Relaxed structures from a DFT study of Mn on Al's site in InAl7N8 (Cm)

They can include metastable forms and reference structures, such as a clean host or a free molecule. Learned potentials proposed many of the starting structures, and made any amorphous part.

A periodic cell (Al27In4MnN32, charge +4), relaxed in DD-RSH-CAM with forces of up to 0.11 eV/Å left:
64
Lattice="-5.0701 6.3149 5.4776 5.0701 6.3149 -5.4776 -5.1002 6.3149 -5.4806" pbc="T T T"
Al -0.035 11.027 -8.196
Al -2.588 9.476 -7.379
N -0.727 9.472 -7.435
Al -2.527 12.628 -7.302
N -0.599 12.628 -7.308
Al -2.637 15.788 -7.309
N -3.176 9.531 -5.475
In 0.005 9.518 -5.505
N 2.1 9.461 -5.455
In -5.098 12.625 -5.477
N -2.986 12.636 -5.475
N -3.171 15.786 -5.456
N -2.913 6.303 -5.446
N 1.922 6.311 -5.444
Al -5.12 15.768 -5.44
N -0.695 7.786 -4.47
Mn -2.58 7.94 -4.5
Al 2.519 7.896 -4.51
N -5.727 7.992 -4.48
N -5.76 10.939 -4.464
Al -2.515 11.137 -4.476
N -0.651 11.203 -4.464
Al -2.626 14.212 -4.521
N -5.75 14.311 -4.468
N -5.745 17.239 -4.467
N -3.195 4.701 -2.69
Al -0.018 4.76 -2.701
N 1.891 4.753 -2.712
Al -5.17 7.889 -2.729
N -3.192 7.908 -2.669
Al -0.016 7.88 -2.66
N 1.885 7.878 -2.717
Al -5.104 11.026 -2.737
N -3.184 11.044 -2.705
Al 0.009 11.076 -2.726
Al -5.104 14.234 -2.729
N -3.193 14.221 -2.711
N -0.713 6.314 -1.957
N -5.808 9.452 -1.965
N -0.704 12.643 -1.984
Al -7.565 12.639 -1.931
Al -2.516 3.135 -1.813
N -0.589 3.164 -1.814
Al -2.571 6.246 -1.796
Al -2.464 9.544 -1.798
N -0.577 9.49 -1.813
N -5.674 12.624 -1.805
Al -2.624 12.646 -1.834
In -5.075 9.513 -0.058
Al -0.112 3.169 0.03
Al -5.056 6.295 -0.027
N -3.143 6.318 0.019
N -2.987 9.463 0.018
Al -5.078 12.603 0.003
In -0.13 12.604 -0.016
Al -2.514 7.883 0.946
Al -2.537 4.73 0.958
N -5.765 7.746 1.043
Al -7.641 10.947 1.032
Al -2.547 11.048 0.977
N -5.771 11.153 1.012
N -3.162 4.76 2.772
Al -5.057 7.903 2.801
N -3.165 7.882 2.757
